Task: estimate the HSE result for RbSrBO$_{3}$ (P6$_{3}$/mmc).
Answer: calculated lowest direct bandgap 4.84 eV and bandgap calculated with spin–orbit coupling (SOC) 4.84 eV

Task: estimate the r2SCAN+rVV10 result for the (110) surface of AgCdAlTe3 (Cc).
Answer: surface energy σ 0.43 J/m2

Q: What does r2SCANh give for Y$_{27}$BN$_{26}$ (Fm$\bar{3}$m) (spin-restricted)?
A: The calculated band gap E$_{g}$ is 0.00 eV.

Task: estimate the r2SCAN+rVV10 result for SrZn$_{2}$Sb$_{2}$ (P$\bar{3}$m1).
Answer: net magnetic moment μ 0.00 μ_B/atom

Q: What does r2SCANh give for Mg$_{7}$Hg$_{8}$RhO$_{16}$ (C2/m)?
A: The atomic volume is 13.1 Å^3/atom.

Q: What does r2SCAN+rVV10 give for Ba$_{2}$Au$_{17}$ (R$\bar{3}$m) (spin-restricted)?
A: The calculated density is 15.82 g/cm^3, the atomization energy per atom is 3.94 eV atom⁻¹ and the DOS at E$_{F}$ is 0.177 per eV per atom.

Task: estimate the the study of adsorption in HSE06+D4 (starting from r2SCAN's structures) result for a (100) slab of elemental gallium (Cmce).
Answer: E$_{ads}$(O) from HSE06+D4 0.33 eV

Task: estimate the the study of a defect (r2SCAN, against HSE06's band edges) result for interstitial O in CuHg2AlS4 (I-4).
Answer: defect formation energy E$_{f}$ (E$_{F}$ at midgap, most favorable chemical potentials) 2.52 eV and formation energy of the interstitial with the Fermi level at midgap, referenced to the pure element -0.81 eV

Task: estimate the r2SCAN+D3 result for a (011) slab of BiTeSe$_{4}$ (P2/m).
Answer: surface energy σ 0.25 J/m2

Q: What does r²SCAN give for Zr3GaN (Cmcm)?
A: The shear modulus μ is 97 GPa and the elastic modulus is 241 GPa.

Q: What does r2SCAN+U give for Fe$_{7}$Si$_{4}$O$_{16}$ (P2$_{1}$/c)?
A: The atomic volume is 11.0 Å^3/atom.

Q: What does r²SCAN give for a (001) slab of Ti$_{6}$CN$_{2}$ (C2/m)?
A: The r2SCAN energy change on adsorption of NH$_{3}$ without dissociation is -1.18 eV.

Task: estimate the r2SCAN+rVV10 result for Na$_{3}$AsSe$_{3}$ (P2$_{1}$3).
Answer: shear modulus μ 13 GPa and elastic modulus 32 GPa

Task: estimate the r²SCAN result for Na4Sn3S8 (C2/c).
Answer: atomic volume 24.5 Å^3/atom

Task: estimate the r2SCAN+rVV10 result for Ag$_{3}$Au$_{4}$ (Immm).
Answer: formation energy per atom -0.07 eV atom⁻¹

Q: What does r²SCAN give for MoAlGe (F222)?
A: The atomic volume is 15.0 Å^3/atom.

Q: What does r²SCAN give for La$_{6}$MoO$_{12}$ (R$\bar{3}$)?
A: The atomic volume is 16.0 Å^3/atom.

Task: estimate the r²SCAN result for Zr$_{54}$Cu (P$\bar{3}$m1) (spin-restricted).
Answer: calculated density 6.44 g/cm^3, atomization energy per atom 5.61 eV atom⁻¹ and DOS at E$_{F}$ 0.893 per eV per atom

Q: What does r²SCAN give for the (201) surface of Gd4Ni3C5 (C2/m)?
A: The surface energy σ is 1.32 J/m2.

Q: What does r²SCAN give for MAB phase Mn2AlB2 (Cmmm)?
A: The crystal elongation from the Wulff construction is 1.25, the flatness of the equilibrium crystal habit is 1.008, the percentage of total facet area from the dominant form in the equilibrium morphology is 43 %, the weighted surface energy γ̄ (Wulff shape) is 2.03 J/m2, the formation energy at a particle size of 5 nm is -0.239 eV atom⁻¹ and the sphericity Ψ of the equilibrium particle shape is 0.91.

Q: What does r²SCAN give for Hf3Pd4As4 (Immm)?
A: The net magnetic moment μ is 0.00 μ_B/atom.

Experiment gives ZnAl2S4 (wurtzite, P63mc) a density of 2.727 g/cm³ (calculated from lattice parameters).
Task: estimate the r2SCAN+rVV10 result for ZnAl2S4 (I-4).
Answer: calculated density 2.86 g/cm^3, energy relative to competing phases 21 meV/atom and atomization energy per atom 4.27 eV atom⁻¹

Q: What does GGA-PBEsol give for a (102) slab of MgAl$_{2}$GeN$_{4}$ (I$\bar{4}$2m)?
A: The ionization potential is 5.08 eV.

Task: estimate the r2SCAN+rVV10 result for Na$_{2}$PdF$_{5}$ (C2/m).
Answer: highest magnetic moment on any atom 0.43 μ_B, net magnetization 0.00 T and energy gain of the FM state over the most stable alternative spin configuration -73 meV per magnetic atom